Calculated properties

1. O vacancy with added F near the interface of monoclinic HfO2(001) on amorphous SiO2, 1.5 Å into the monoclinic HfO2 from interface 1: HSE06 (remark: one site in one model; this method missed its lab check) isotropic HFCC (177Hf) of the atom with the largest spin population, charge state 0 -23.5 MHz